With HSE, we obtain for Re3Se4Cl (P-1) a calculated band gap of 1.71 eV. In experiments on it, the band gap is 1.58 eV (electronic gap, exfoliated multilayer flakes).
With GGA-PBEsol, we obtain for rocksalt NpAs a Hubbard-I f-to-conduction-band excitation energy of 1.2 eV.
With r2SCAN+rVV10, we obtain for CaI₂ (calcium iodide) (P-3m1) a density of 4.05 g/cm^3, an energy above the convex hull of competing phases of -704 meV per atom and a cohesive energy of 3.56 eV atom⁻¹. When it is measured, the density is 3.96 g/cm³ (hexagonal) and the cohesive energy is 227.5 kcal/mol (298 K).
Calculations on MoS2: monolayer MoS2 with 2 C and 1 O added, and 2 S removed, structure d3d83f with PBEsol yield an energy change from the start of 1.06 eV.